DFT results

| Crystal | Space group | System | Functional | N(E) within ~0.2 eV of EF [states/eV per atom] |
|---|---|---|---|---|
| rhombohedral Zr₃BN | R32, No. 155 | keeping the Zr₃CN lattice | LAK | 0.487 |